{"formula": "Al2In2N3Sb", "sg": "Pm", "case": "-1.5% equibiaxial strain in (100)", "xc": "HSE06 hybrid DFT", "V/N [A^3/atom]": 16.1}
{"formula": "Cu2HgPbTe4", "sg": "I-42m", "xc": "DFT (PBEsol)", "remark": "metallic, and in good metals electrons carry most of the heat; the lattice part leaves out scattering by electrons, so may be too high", "lowest optical phonon frequency at Γ (imaginary shown as negative) [cm⁻¹]": 36.10, "mean κ_lat (T = 300 K) [W/mK]": 2.402, "lattice thermal conductivity perpendicular to the c axis at 300 K [W/mK]": 2.633, "lattice thermal conductivity in the c direction at 300 K [W/mK]": 1.940, "κl,avg (300 K, no isotope scattering) [W/mK]": 2.415}
{"formula": "anatase HfO2", "sg": "I41/amd", "case": "ε_[001] = -1%, uniaxial", "xc": "HSE06 hybrid DFT", "calculated electronic band gap [eV]": 6.05, "experiment": "unstrained HfO2 (phase not stated): band gap = 5.8 eV (approximate value)"}
{"formula": "Al2Se5", "sg": "I4/m", "xc": "DFT-LDA", "static dielectric constant": 19.8}